trigonal PdRu6Sn4 [P3m1], at 9 GPa by r2SCAN meta-GGA => density of states within about 0.4 eV of the Fermi level 0.695 states/eV per atom, spin polarisation near the Fermi level -13.40 %, largest spin moment on one atom 1.378 μB
hexagonal Li6SrZn4 [P-6m2], at the lattice parameters of SrMg6Zn4 by HSE06 hybrid DFT => density of states within about 0.4 eV of the Fermi level 0.421 states/eV per atom
monoclinic CoNi3Sn6Y [Cm], -3% equibiaxial strain in (001) by TM => density of states within about 0.4 eV of the Fermi level 0.544 states/eV per atom
U4Te3O4 [I4/mmm] by r2SCAN meta-GGA (remark: doubtful) => density of states within about 0.4 eV of the Fermi level 0.856 states/eV per atom, spin polarisation near the Fermi level 98.84 %
monoclinic B5Ga3N6Sb2 [Pm], at 5 GPa by BEEF-vdW => density of states within about 0.4 eV of the Fermi level 0.141 states/eV per atom
orthorhombic Ag2GeSSe2 [Cmc21], -2.4% equibiaxial strain in (001) by DFT-LDA => density of states within about 0.4 eV of the Fermi level 0.099 states/eV per atom
orthorhombic CuHfPb [Pnma], -1% equibiaxial strain in (100) by WC => density of states within about 0.4 eV of the Fermi level 0.539 states/eV per atom
cubic P4Zr3 [I-43d] by mTASK => density of states within about 0.4 eV of the Fermi level 0.148 states/eV per atom
nine-layer rhombohedral BaO3Ru, +2% equibiaxial strain in (0001) by DFT (PBEsol) => density of states within about 0.4 eV of the Fermi level 0.611 states/eV per atom, energy relative to the unstrained cell 6.751 meV/atom, mean in-plane stress, positive in tension 4.190 GPa
orthorhombic AlIn2P3 [Cmcm] by LDA+SOC => density of states within about 0.4 eV of the Fermi level 0.438 states/eV per atom
La4Ge2SSe [Imma], Imma order with 62% unlike pairs by r2SCAN+SOC (remark: doubtful) => density of states within about 0.4 eV of the Fermi level 0.332 states/eV per atom
trigonal Pt3S3SeTe2 [P3m1], 67% unlike-species pairs, P3m1 ordering by r2SCAN+D3(BJ) => density of states within about 0.4 eV of the Fermi level 0.256 states/eV per atom, energy relative to the P3m1 order with 33% unlike pairs -8.966 meV/atom
triclinic Ag2AsS3SeZn [P1] by DFT (PBEsol) => density of states within about 0.4 eV of the Fermi level 0.305 states/eV per atom
trigonal IrLaO6Sb [P-31c] by PBEsol+SOC (remark: doubtful: the average over energy may be far from the value at the Fermi level itself, and can even change the other way) => density of states within about 0.4 eV of the Fermi level 0.387 states/eV per atom
tetragonal CdMoPt2 [P4/mmm] by HSE06 hybrid DFT => density of states within about 0.4 eV of the Fermi level 0.431 states/eV per atom
Ta2Ag9Ni [P4/mmm] by DFT (PBEsol) => density of states within about 0.4 eV of the Fermi level 1.086 states/eV per atom, spin polarisation near the Fermi level 2.24 %, largest spin moment on one atom 0.742 μB